Simulation summary

Q: What does r2SCAN give for a neutral Al vacancy (site 2 of 3) in Y2IrPt3Al4 (space group P-4m2) (40-atom cell)?
A: The mean outward shift of the defect site's first shell of neighbours is -0.038 Å and the largest shift of a host atom is 0.038 Å.

Task: estimate the HSE06 result for Cs<sub>4</sub>CuAgNb<sub>2</sub>S<sub>8</sub> (space group F222).
Answer: density 3.614 g/cm³, mean distance to the nearest neighbour 2.630 Å, lattice constant a 5.807 Å, lattice constant b 14.41 Å, lattice constant c 25.15 Å and mean distance from Ag to its 4 nearest neighbours 2.524 Å

Q: What does r2SCAN give for Cd substituting for Co in delafossite PdCoO2 (space group R-3m) (1 in 7)?
A: The lattice constant a is 2.892 Å, the lattice constant c is 17.85 Å, the mean distance from the doped site to its 6 nearest neighbours is 2.167 Å and the change in volume per atom is 5.019 %.

Q: What does PBEsol give for a Zn-on-Ga substitution (ZnGa) (site 2 of 4) in InGa<sub>2</sub>AsSb<sub>2</sub> (space group P3m1) (sublattice concentration 1/12)?
A: The calculated gap between filled and empty levels is 0.000 eV.

Q: What does PBEsol give for a Ga-on-Au substitution (GaAu) (site 1 of 4) in Mg<sub>2</sub>Au<sub>9</sub>Zn (space group P4/mmm) (sublattice concentration 1/18) (remark: doubtful)?
A: The density of states within about 0.4 eV of the Fermi level is 0.305 states/eV per atom.

Task: estimate the PET-OMat-S (machine-learned potential) result for ScNiGa<sub>2</sub> (space group Cmcm).
Answer: formation energy -0.63 eV/atom

Task: estimate the LDA result for HfIrGe(1 0 0) (space group Pnma) (12.9 Å thick film).
Answer: density of states within about 0.2 eV of the Fermi level 0.445 states/eV per atom

Q: What does LDA give for Mg<sub>2</sub>LaAs<sub>2</sub>(10-11) (space group P-3m1) (10.0 Å thick film) (remark: doubtful: it includes the strain energy of another functional's geometry)?
A: The surface energy is 1.17 J/m2.

Task: estimate the PBEsol+D3(BJ) result for an ultrathin sheet of In<sub>7</sub>GaSe<sub>5</sub>S<sub>3</sub> (space group Pm) (thickness 1 layer).
Answer: electron effective mass 0.19 m_e

Task: estimate the r2SCAN result for NbNi<sub>2</sub>Zn<sub>3</sub>(1 1 0) (space group P4/mmm) (8.1 Å thick film).
Answer: density of states within about 0.2 eV of the Fermi level 0.571 states/eV per atom

Task: estimate the PBEsol result for a Cd-on-Al substitution (CdAl) in AgAuAl<sub>2</sub>O<sub>4</sub> (space group P-6m2) (sublattice concentration 1/8) (remark: doubtful: two programs disagree under PBEsol).
Answer: substitution energy 6.91 eV

Q: What does HSE06 give for MgCd<sub>2</sub>HgTe<sub>4</sub>(11-20) (space group P3m1) (11.5 Å thick film)?
A: The electron affinity is 3.78 eV.

Q: What does optB88-vdW give for SrCo<sub>2</sub>Ga<sub>2</sub>(1 0 0) (space group P4/nmm) (6.2 Å thick film)?
A: The work function is 3.25 eV.

Task: estimate the PBEsol result for a Pt-on-Cr substitution (PtCr) in CrIr<sub>3</sub> (space group Pm-3m) (Pt doping level: 25%).
Answer: density of states within about 0.4 eV of the Fermi level 0.882 states/eV per atom, spin polarisation near the Fermi level 10.98 %, net spin moment of the cell 2.303 μB and largest spin moment on one atom 1.137 μB

Task: estimate the HSE06 result for NaTl<sub>2</sub>CrCl<sub>6</sub>(10-10) (space group P-3m1) (17.9 Å thick film).
Answer: surface energy 0.06 J/m2

Task: estimate the SevenNet-0+D3(BJ) (machine-learned potential) result for KLiNb2O6 (space group R3).
Answer: highest zone-centre vibration of the computed cell 884.5 cm⁻¹